DFT results

hydroxylated (0001) surface of α-Al2O3 with a bridging OH density of 15.3 nm⁻², C atom (bonded to 2 H and 2 C; one of 2 alike) of intact adsorbed Mg(EtCp)2, surface coverage 0.73 nm⁻²
functional: r2SCAN ΔSCF on r2SCAN+rVV10 geometries
remark: its lab check passed, but had no case like this; partly dissociated, with a bond stretched by over 18%
C 1s core ionization energy (relative to the vacuum level of the surface with no adsorbate, calibrated using one experimental peak): 288.15 eV

bare Mo(110), C atom (bonded to H, 2 C and Pt, and to Mo of the surface) of intact adsorbed Pt(MeCp)Me3, coverage 0.89 per nm²
functional: RPBE ΔSCF on r2SCAN+rVV10 geometries
remark: its lab check passed, but had no case like this; partly dissociated, with a bond stretched by over 18%
C 1s binding energy (referenced to the Fermi level, calibrated to one measured line): 284.35 eV

clean bixbyite In2O3(111) surface, C atom (bonded to N and 2 C) of intact adsorbed aniline, surface coverage 0.56 nm⁻²
functional: HSE06 ΔSCF on r2SCAN+rVV10 geometries
C 1s core ionization energy (relative to the vacuum level of the surface with no adsorbate, calibrated using one experimental peak): 291.88 eV

uncovered (111) face of copper, C atom (in C2H6N; bonded to 3 H and N; one of 4 alike) of the adsorbed product of the step Ti(NMe2)3* → Ti(NMe2)2* + NMe2* (earlier: Ti(NMe2)4 dissociates at its bond to NMe2), surface coverage 1.14 nm⁻²
functional: r2SCAN ΔSCF on r2SCAN+rVV10 geometries
remark: its lab check passed, but had no case like this; the product may have lower forms
C 1s binding energy (referenced to the Fermi level, calibrated to one measured line): 285.18 eV

OH/H-terminated Ge(100)-(2×1) (one of each per dimer, all OH on the same side of the dimer row), C atom (in C4H12NSi; bonded to 3 H and C; one of 2 alike) of the adsorbed product of the step O-H* + SiH2(NEt2)2 → O-SiH2(NEt2)* + HNEt2, surface coverage 0.78 nm⁻²
functional: r2SCAN ΔSCF on r2SCAN+rVV10 geometries
remark: its lab check passed, but had no case like this; the product may have lower forms
C 1s core ionization energy (relative to the vacuum level of the surface with no adsorbate, calibrated using one experimental peak): 289.61 eV

Ru(0001) with 1 ML of H in fcc sites, C atom (bonded to 3 H and C; one of 6 alike) of intact adsorbed SiH2(NHtBu)2, surface coverage 0.63 nm⁻²
functional: PBEsol ΔSCF on r2SCAN+rVV10 geometries
remark: its lab check passed, but had no case like this; at best metastable, as a reacted form is lower; the hole is probably overscreened in this small cell; a charge-transfer final state, so the main line may lie higher
C 1s binding energy (referenced to the Fermi level, calibrated to one measured line): 284.96 eV

hydroxylated w-ZnO(10-10), 3.0 OH_t + 3.0 OH_b + 3.0 H2O per nm², C atom (in C8H25HfN4; bonded to 3 H and N; one of 8 alike) of reacted Hf(NMe2)4 (turned into C8H25HfN4 (with H from the slab, on O)), surface coverage 0.75 nm⁻²
functional: PBEsol ΔSCF on r2SCAN+rVV10 geometries
remark: its lab check passed, but had no case like this; other products may be lower
C 1s core ionization energy (relative to the vacuum level of the surface with no adsorbate, calibrated using one experimental peak): 290.23 eV

bare AlN(10-10), C atom (in C5H2F5O2; bonded to O and 2 C, and to N of the surface) of reacted hexafluoroacetylacetone (enol) (split into C5H2F5O2 (on Al and N) and F (on Al)), coverage 1.08 per nm²
functional: HSE06 ΔSCF on r2SCAN+rVV10 geometries
remark: its lab check passed, but had no case like this; other products may be lower
C 1s core ionization energy (relative to the vacuum level of the surface with no adsorbate, calibrated using one experimental peak): 293.13 eV

clean monoclinic ZrO2(-111) surface, C atom (bonded to 2 H, C and Al; C-C 1.54 Å, C-Al 2.00 Å) of intact adsorbed AlEt3, surface coverage 0.75 nm⁻²
functional: PBEsol ΔSCF on r2SCAN+rVV10 geometries
remark: its lab check passed, but had no case like this
C 1s core ionization energy (relative to the vacuum level of the surface with no adsorbate, calibrated using one experimental peak): 288.53 eV

HfO2(001) (monoclinic, hydroxylated, bridging OH at 7.6 nm⁻²), C atom (in C7H11HfN; bonded to H, 2 C and Hf; one of 5 alike) of the adsorbed product of the step O-H* + O-Hf(C5H5)(NMe2)2* → (O)2Hf(C5H5)(NMe2)* + HNMe2 (earlier: HfCp(NMe2)3 binds at O-H and loses NMe2 as HNMe2), surface coverage 0.95 nm⁻²
functional: PBEsol ΔSCF on r2SCAN+rVV10 geometries
remark: its lab check passed, but had no case like this; the product may have lower forms
C 1s core ionization energy (relative to the vacuum level of the surface with no adsorbate, calibrated using one experimental peak): 289.82 eV

bare β-Si3N4(10-10), C atom (in C6H17HfN3; bonded to 2 H and N, and to N of the surface) of reacted Hf(NMe2)4 (split into C6H17HfN3 (on N and Si), H (on N) and C2H6N (on Si)), coverage 0.76 per nm²
functional: HSE06 ΔSCF on r2SCAN+rVV10 geometries
remark: its lab check passed, but had no case like this; other products may be lower
C 1s core ionization energy (relative to the vacuum level of the surface with no adsorbate, calibrated using one experimental peak): 292.43 eV

uncovered (111) face of platinum, C atom (bonded to 2 H, O and C) of intact adsorbed EtOH, surface coverage 0.94 nm⁻²
functional: RPBE ΔSCF on r2SCAN+rVV10 geometries
C 1s binding energy (referenced to the Fermi level, calibrated to one measured line): 285.73 eV